DFT results

dried amorphous SiO2, with strained, exposed Si and 1.4 free OH per nm², surface O atom (bonded to 2 Si, and to Hf of the adsorbate; 0.8 Å below the adsorbate-free surface's top heavy atom) beside intact adsorbed Hf(OMe)4, coverage 0.69 per nm²; PBEsol ΔSCF on r2SCAN+rVV10 geometries (remark: its lab check passed, but had no case like this; one small patch, and a learned potential made the glass; the surface is metastable, as it has a lower form; at best metastable, as a reacted form is lower); O 1s binding energy (referenced to the vacuum level of the adsorbate-free surface, calibrated to one measured line): 537.69 eV; O 1s binding energy shift relative to the substrate peak: -0.49 eV